Calculated properties

formula  space group  system  functional  remark  result
Cu2Sb-type MnAlGe  P4/nmm  (100) surface, 5.8 Å film  DFT-PBE  -  density of states N(E) averaged over approximately EF ± 0.2 eV 0.754 states/eV per atom; spin polarisation of the electronic states near the Fermi level -19.72 %; maximum local spin moment 2.424 μB
TiPtCuAl3(010)  #38  5.5 Å thick film  DFT (r2SCAN)  -  density of states N(E) averaged over approximately EF ± 0.2 eV 0.533 states/eV per atom
HfNbN2  C2/m  (010) surface, 6.1 Å film  DFT-PBE  -  density of states N(E) averaged over approximately EF ± 0.2 eV 0.577 states/eV per atom
PtSi2C2Sn  #44  -  r2SCAN+SOC  doubtful  density of states N(E) averaged over approximately EF ± 0.2 eV 0.129 states/eV per atom
PtSi  -  film with its surfaces parallel to the (010) planes, ~7 Å thick, outermost Pt replaced by Co  DFT (LDA)  -  density of states N(E) averaged over approximately EF ± 0.2 eV 0.633 states/eV per atom; maximum local spin moment 0.004 μB
WCoSi(100)  #62  9.0 Å thick film  PW91  -  density of states N(E) averaged over approximately EF ± 0.2 eV 0.931 states/eV per atom
Al2Ru(311)  #225  12.2 Å thick film  DFT (LDA)  -  density of states N(E) averaged over approximately EF ± 0.2 eV 0.490 states/eV per atom
NiCuAl(11-20)  #156  5.3 Å thick film  DFT-PBEsol  -  density of states N(E) averaged over approximately EF ± 0.2 eV 0.593 states/eV per atom
TiS2  #164  isolated sheet, 4-layer stack  DFT (r2SCAN)  -  density of states N(E) averaged over approximately EF ± 0.2 eV 0.079 states/eV per atom
TaMoN2  P-3m1  (10-10) surface, 10.0 Å film  DFT (LDA)  -  density of states N(E) averaged over approximately EF ± 0.2 eV 0.422 states/eV per atom
Mg3Lu  -  film with its surfaces parallel to the (111) planes, ~10 Å thick, outermost Lu replaced by Li  revPBE  -  density of states N(E) averaged over approximately EF ± 0.2 eV 0.682 states/eV per atom
MnFe3(11-20)  #187  3.7 Å thick film  DFT-PBEsol  doubtful  density of states N(E) averaged over approximately EF ± 0.2 eV 1.738 states/eV per atom
RhCu2  I4/mmm  (001) surface, 16.4 Å film  DFT-PBEsol  -  density of states N(E) averaged over approximately EF ± 0.2 eV 1.074 states/eV per atom
NbW  Cmme  (010) surface, 9.1 Å film  DFT-PBEsol  -  density of states N(E) averaged over approximately EF ± 0.2 eV 0.852 states/eV per atom
Ta2NbAl9(100)  #12  4.2 Å thick film  WC  -  density of states N(E) averaged over approximately EF ± 0.2 eV 1.117 states/eV per atom
TiWSi4  F222  (110) surface, 4.1 Å film  rev-vdW-DF2  -  density of states N(E) averaged over approximately EF ± 0.2 eV 0.607 states/eV per atom
AgIn(11-20)  #156  6.5 Å thick film  DFT-PBE  -  density of states N(E) averaged over approximately EF ± 0.2 eV 0.379 states/eV per atom
L10 FePd(110)  -  7.7 Å thick film  DFT-PBE  -  density of states N(E) averaged over approximately EF ± 0.2 eV 0.978 states/eV per atom; spin polarisation of the electronic states near the Fermi level -70.00 %; maximum local spin moment 3.139 μB
TaGeSi  #153  -  DFT-PBE  -  density of states N(E) averaged over approximately EF ± 0.2 eV 0.351 states/eV per atom
TaAsP(010)  #12  10.0 Å thick film  r2SCAN+rVV10  -  density of states N(E) averaged over approximately EF ± 0.2 eV 0.246 states/eV per atom
Zr3CN2  I4/mmm  (001) surface, 20.8 Å film  DFT-PBEsol  -  density of states N(E) averaged over approximately EF ± 0.2 eV 0.252 states/eV per atom
TiGe2(010)  #71  7.0 Å thick film  DFT (r2SCAN)  -  density of states N(E) averaged over approximately EF ± 0.2 eV 0.552 states/eV per atom
Ir2Co3(001)  #71  12.9 Å thick film  BLYP  -  density of states N(E) averaged over approximately EF ± 0.2 eV 1.479 states/eV per atom; spin polarisation of the electronic states near the Fermi level -27.32 %; maximum local spin moment 1.672 μB
CaGe2(10-10)  #186  6.9 Å thick film  DFT-PBEsol  -  density of states N(E) averaged over approximately EF ± 0.2 eV 0.375 states/eV per atom